First-principles data

RbSbF3Br (P-1), (010) surface, 20.4 Å thick film | r²SCAN+D4 (remark: doubtful: it includes the strain energy of another functional's geometry) | surface formation energy 0.20 J/m²